Computed values

At the DFT-PBE level, a sheet of Pd1 Pt1 S2 Se2 (uniaxial strain ε$_{xx}$ = +0.5%, x ∥ shortest lattice vector) (remark: doubtful) shows a VBM depth below vacuum of 5.7 eV.
At the SCAN level, a sheet of Bi1 Ga1 Se2 Te1 (cell parameters taken from BiSbSe$_{2}$Te) (remark: doubtful) shows a VBM depth below vacuum of 6.1 eV.
According to DFT-PBEsol, a sheet of Br1 Li1 O4 (cell parameters taken from LiO$_{4}$I) has a VBM depth below vacuum of 8.2 eV.
At the DFT-HSE06 level, a sheet of SnO shows a VBM depth below vacuum of 5.7 eV.
At the PBE+D3 level, a sheet of Ga1 S1 shows a VBM depth below vacuum of 5.8 eV.
According to HSE06@PBE, a sheet of Ca1 O2 Sn1 (biaxial in-plane strain ε = +1.6%) has a VBM depth below vacuum of 4.5 eV.
According to PW91, a sheet of As1 Br1 Zr1 (remark: doubtful) has a VBM depth below vacuum of 5.3 eV.
According to DFT-PBE, a sheet of Sb1 Sc1 Se1 Te2 (remark: doubtful) has a VBM depth below vacuum of 4.4 eV.